Within r2SCAN on HSE06 geometries, Na on C's site in C (Fd-3m) (charge -1, spin 1, about C2v symmetry) (remark: such values missed their lab check; not corrected for spin contamination) is found to have a ZFS parameter D (spin-spin only) of -3133 MHz and an absolute value of the rhombic ZFS parameter E (spin-spin part) of 851 MHz.
Within PBEsol on HSE06 geometries, P on Si's site next to a vacancy of Si in 3C-SiC (F-43m) (3C polytype, charge -1, spin 1, about Cs symmetry) (remark: such values missed their lab check; not corrected for spin contamination; values under 150 MHz may be the supercell's) is found to have a ZFS parameter D (spin-spin only) of 1726 MHz and an absolute value of the rhombic ZFS parameter E (spin-spin part) of 43 MHz.
The N-Al pair (N$_{\mathrm{O}}$–Al$_{\mathrm{Si}}$) in sinoite (Si$_{2}$N$_{2}$O) (q = 0, S = 1, approximate C1 symmetry) was studied in r2SCAN on HSE06 geometries (remark: such values missed their lab check; not corrected for spin contamination), where its ZFS parameter D (spin-spin only) equals 40506 MHz and its absolute value of the rhombic ZFS parameter E (spin-spin part) equals 296 MHz.
The Sc-C pair (Sc$_{\mathrm{Hf}}$–C$_{\mathrm{O}}$) in monoclinic HfO$_{2}$ (spin-1 defect with charge +1, at the oxygen site surrounded by 3 hafnium atoms at an average of 2.08 Å, symmetry close to C1) was studied in PBEsol on HSE06 geometries (remark: such values missed their lab check; the ground state is unsure; not corrected for spin contamination; values under 150 MHz may be the supercell's), where its ZFS parameter D (spin-spin only) equals 13130 MHz and its absolute value of the rhombic ZFS parameter E (spin-spin part) equals 132 MHz.
The vacancy-N pair (Va$_{\mathrm{Al}}$–N$_{\mathrm{O}}$) in theta-Al$_{2}$O$_{3}$ (charge -2, spin 1, on the Al site with 4 O at a mean 1.77 Å and the O site with 3 Al at a mean 1.83 Å, about Cs symmetry) was studied in PBEsol on HSE06 geometries (remark: such values missed their lab check; not corrected for spin contamination), where its ZFS parameter D (spin-spin only) equals 41741 MHz and its absolute value of the rhombic ZFS parameter E (spin-spin part) equals 317 MHz.